r2SCAN+rVV10 predicts that a C atom (in C11H24N3Zr; bonded to 3 H and N; C-N 1.44 Å; one of 2 alike) of reacted ZrCp(NMe2)3 (turned into C11H24N3Zr (with H from the slab, on O)) on a-SiO2 functionalized with OH at 4.1 groups/nm² (surface concentration Γ = 0.69 nm⁻²) (remark: one small patch, and a learned potential made the glass; the surface is metastable, as it has a lower form; other products may be lower) has a shortest C–H bond length of 1.09 Å, a longest C–H bond length of 1.10 Å and a perpendicular height above the outermost heavy atom of the adsorbate-free substrate of 2.8 Å. r2SCAN+rVV10 predicts that a C atom (bonded to 3 H and Si; C-Si 1.91 Å) of intact adsorbed SiMe3(NHSiMe3) on (111) surface of iridium with 25% of its fcc hollows occupied by oxygen in a 2×2 superstructure (surface concentration Γ = 0.98 nm⁻²) has a shortest C–H bond length of 1.09 Å, a longest C–H bond length of 1.13 Å and a perpendicular height above the outermost heavy atom of the adsorbate-free substrate of 1.5 Å.